First-principles data

RuIrSi₂ in P4/mmm, (1 1 0)-oriented surface, 19.0 Å thick by r2SCAN meta-GGA -> calculated bandgap energy 0.00 eV
H5P3O10 in P-1 by PBE0@PBE -> calculated bandgap energy 8.67 eV
Li₂AgP in P6₃/mmc, (0001)-oriented surface, 7.7 Å thick by r2SCAN meta-GGA -> calculated bandgap energy 0.30 eV
ScInAl₂O₆ in R3 by r2SCAN meta-GGA -> calculated bandgap energy 3.98 eV